Computed values

## ScFe₁₂ (Immm), neutral Fe vacancy (site 1 of 3), 26 atoms/cell
DFT-r2SCAN results
near-Fermi-level density of states (DOS, window half-width ≈ 0.4 eV): 0.690 states/eV per atom
degree of spin polarisation around E_F: -56.26 %
total spin magnetic moment of the cell: 59.37 μB
largest local spin magnetic moment μ_spin: 2.927 μB

## Zr₄N₃ (Cmmm)
MS1 results
near-Fermi-level density of states (DOS, window half-width ≈ 0.4 eV): 0.382 states/eV per atom

## TaWO₄ (Pmn2₁)
DFT-HSE06 results
near-Fermi-level density of states (DOS, window half-width ≈ 0.4 eV): 0.207 states/eV per atom

## BaRhIrSn2 (P4/nmm), neutral Ir-on-Rh antisite, 30-atom cell
rVV10 results
near-Fermi-level density of states (DOS, window half-width ≈ 0.4 eV): 0.671 states/eV per atom

## Ca₆TaO₈ (I4/mmm), N substitutional on O (6-fold site), 1 of 16 replaced
DFT (LDA) results
near-Fermi-level density of states (DOS, window half-width ≈ 0.4 eV): 0.240 states/eV per atom

## zirconium monosulfide (ZrS) (P4/nmm)
vdW-DF-cx results
near-Fermi-level density of states (DOS, window half-width ≈ 0.4 eV): 0.611 states/eV per atom

## Co₂AgSb₄ (C2/m)
DFT-PBEsol results
near-Fermi-level density of states (DOS, window half-width ≈ 0.4 eV): 0.511 states/eV per atom

## W2TiMoSe8 (Pmm2)
GFN1-xTB (tight binding) results
remark: doubtful: it relaxed to a cell whose proportions differ from the given one's by over 8%
near-Fermi-level density of states (DOS, window half-width ≈ 0.4 eV): 0.438 states/eV per atom

## Ti3Ni2Si3 (Cmcm), neutral Ti vacancy (15-fold site), 48-atom cell
vdW-DF2 results
near-Fermi-level density of states (DOS, window half-width ≈ 0.4 eV): 0.685 states/eV per atom

## MoRu₅ (Amm2), Nb substitutional on Mo, 1 of 6 replaced
r2SCAN+SOC results
near-Fermi-level density of states (DOS, window half-width ≈ 0.4 eV): 0.852 states/eV per atom

## La2Pd4Ge3Si (P-4m2), neutral Ge vacancy (5-fold site), 30-atom cell
optB88-vdW results
near-Fermi-level density of states (DOS, window half-width ≈ 0.4 eV): 0.544 states/eV per atom

## LiBa₂PtO₆ (Fm3̄m), Co substitutional on Pt, 1 of 4 replaced
DFT-r2SCAN results
near-Fermi-level density of states (DOS, window half-width ≈ 0.4 eV): 0.456 states/eV per atom
degree of spin polarisation around E_F: -68.22 %
total spin magnetic moment of the cell: 13 μB
largest local spin magnetic moment μ_spin: 1.638 μB

## Mg3Si2 (P43212)
DFT-HSE06 results
near-Fermi-level density of states (DOS, window half-width ≈ 0.4 eV): 0.232 states/eV per atom

## Y₃Mn₃S₈ (R3̄m), neutral S antisite on the Mn site (6-fold site), 28 atoms/cell
N12 results
remark: not the ground state
near-Fermi-level density of states (DOS, window half-width ≈ 0.4 eV): 0.254 states/eV per atom
degree of spin polarisation around E_F: -25.65 %
total spin magnetic moment of the cell: 24.04 μB
largest local spin magnetic moment μ_spin: 4.112 μB

## Y₃FeAl₃Sn₂ (P6̄2m), neutral Y antisite on the Al site, 27 atoms/cell
DFT-r2SCAN results
near-Fermi-level density of states (DOS, window half-width ≈ 0.4 eV): 0.408 states/eV per atom

## B2 PdCu (Pm-3m), Co substituting for Pd, 1 in 16
DFT-PBEsol results
near-Fermi-level density of states (DOS, window half-width ≈ 0.4 eV): 0.914 states/eV per atom
degree of spin polarisation around E_F: -18.90 %
total spin magnetic moment of the cell: 2.8 μB
largest local spin magnetic moment μ_spin: 1.983 μB